Calculated properties

compound, space group, case, method, remark, interatomic distance of the most elongated Si-O neighbor pair at 48.8% strain in tension [angstrom]
SiO2, P3121, "α-quartz type, under purely uniaxial tensile stress along [0001]", DFT-r2SCAN, "past the peak, where the crystal may have given way; past the first instability in r2SCAN", 1.878